Simulation summary

MACE-MPA-0 (machine-learned potential) run on rhombohedral Mg2CdZn4O7 (space group R3m), uniaxial strain ∥ [0001]: -1.5% finished: energy relative to the unstrained cell = 1.577 meV/atom, uniaxial stress, positive in tension = -2.588 GPa
MACE-MPA-0 (machine-learned potential) run on hexagonal PdPtGe (space group P63mc), (0001) biaxial strain, ε = -2.4% finished: energy relative to the unstrained cell = 9.986 meV/atom, mean in-plane stress, positive in tension = -4.054 GPa
HSE06 run on tetragonal Ta4Pt5Pd (space group P4/mmm), uniaxial strain ∥ [100]: +4.5% (remark: doubtful) finished: energy relative to the unstrained cell = 31.78 meV/atom
PET-OMat-S (machine-learned potential) run on monoclinic NiFe2Se4 (space group C2/m), (001) biaxial strain, ε = -1.5% finished: energy relative to the unstrained cell = 3.892 meV/atom, mean in-plane stress, positive in tension = -2.484 GPa
PET-MAD-S 1.6 (machine-learned potential) run on tetragonal ordered Ga0.6Al0.4As (space group I-4m2), (001) biaxial strain, ε = -2% finished: energy relative to the unstrained cell = 6.227 meV/atom, mean in-plane stress, positive in tension = -2.227 GPa
PET-OMAD-S (machine-learned potential) run on LaTaO4 (space group Pbca), +2.4% biaxial strain in the (001) plane (remark: doubtful) finished: energy relative to the unstrained cell = 12.26 meV/atom, mean in-plane stress, positive in tension = 5.812 GPa
non-SCC DFTB (tight binding) run on cubic SiO2 (space group Fd-3m), uniaxial strain ∥ [111]: +3% finished: energy relative to the unstrained cell = 9.548 meV/atom, uniaxial stress, positive in tension = 6.365 GPa
EAM (force field) run on cubic ZrTiTa12W2 (space group Fm-3), uniaxial strain ∥ [110]: +1% finished: energy relative to the unstrained cell = 0.710 meV/atom, uniaxial stress, positive in tension = 1.207 GPa
PET-OMAD-S (machine-learned potential) run on rhombohedral La5Y3Sb8 (space group R-3m), (0001) biaxial strain, ε = +2.25% finished: energy relative to the unstrained cell = 3.032 meV/atom, mean in-plane stress, positive in tension = 0.587 GPa
WC run on antiperovskite Sr3SnO (space group Pm-3m), +1.5% shear strain between [110] and [001] finished: energy relative to the unstrained cell = 0.744 meV/atom, shear stress = 0.614 GPa
SevenNet-0 (machine-learned potential) run on Heusler MnCo2Ge, +2% biaxial strain parallel to (111), zero out-of-plane strain finished: energy relative to the unstrained cell = 10.05 meV/atom, mean in-plane stress, positive in tension = 6.416 GPa
MACE-MPA-0 (machine-learned potential) run on orthorhombic ScIn2S4 (space group Imma), sheared by +1.5% between the [100] and [001] axes finished: energy relative to the unstrained cell = 0.311 meV/atom, shear stress = 0.280 GPa
MACE-MPA-0 (machine-learned potential) run on orthorhombic URe2 (space group Cmcm), (001) biaxial strain, ε = +3% finished: energy relative to the unstrained cell = 30.45 meV/atom, mean in-plane stress, positive in tension = 8.723 GPa
MEAM (force field) run on Ti (space group R-3m), +1.6% uniaxial strain along [1-100], other dimensions held finished: energy relative to the unstrained cell = 2.353 meV/atom, uniaxial stress, positive in tension = 2.633 GPa
PET-MAD-S 1.6 (machine-learned potential) run on monoclinic CdAl2O4 (space group P21/m), (001) biaxial strain, ε = +1% finished: energy relative to the unstrained cell = 1.522 meV/atom, mean in-plane stress, positive in tension = 2.735 GPa
MACE-MPA-0 (machine-learned potential) run on In2Cu2Hf2Se5S (space group Pm), +1.5% uniaxial strain along [100] finished: energy relative to the unstrained cell = 0.462 meV/atom, uniaxial stress, positive in tension = 0.406 GPa
r2SCAN run on Cs2PdHgBr6 (space group I4/mmm), -2% uniaxial strain along [100] finished: energy relative to the unstrained cell = 0.837 meV/atom, uniaxial stress, positive in tension = -0.367 GPa
SevenNet-0 (machine-learned potential) run on Cu2MnGeS4 (space group I-42m), +2% biaxial strain in the (001) plane, other dimensions held finished: energy relative to the unstrained cell = 6.934 meV/atom, mean in-plane stress, positive in tension = 2.792 GPa
PBEsol run on rhombohedral HgZn3S3Te (space group R3m), (0001) biaxial strain, ε = -1.6% finished: energy relative to the unstrained cell = 4.160 meV/atom, mean in-plane stress, positive in tension = -1.615 GPa
MACE-MPA-0+D3(BJ) (machine-learned potential) run on monoclinic SnIBr2 (space group C2/m), (001) biaxial strain, ε = -3% finished: energy relative to the unstrained cell = 5.497 meV/atom, mean in-plane stress, positive in tension = -0.756 GPa
MACE-MPA-0+D3(BJ) (machine-learned potential) run on monoclinic BaHfSb2O8 (space group C2/m), (001) biaxial strain, ε = -1.5% finished: energy relative to the unstrained cell = 2.425 meV/atom, mean in-plane stress, positive in tension = -1.528 GPa
PET-OMAD-S (machine-learned potential) run on hexagonal InPbSb (space group P63mc), (0001) biaxial strain, ε = +3% finished: energy relative to the unstrained cell = 6.647 meV/atom, mean in-plane stress, positive in tension = 1.162 GPa
PET-OMat-S (machine-learned potential) run on tetragonal HfFePd6 (space group P4/mmm), (001) biaxial strain, ε = -1.6% finished: energy relative to the unstrained cell = 5.702 meV/atom, mean in-plane stress, positive in tension = -3.887 GPa
PBEsol run on cubic TaZn7 (space group Fm-3m), uniaxial strain ∥ [111]: +1.5% (remark: doubtful) finished: energy relative to the unstrained cell = 1.007 meV/atom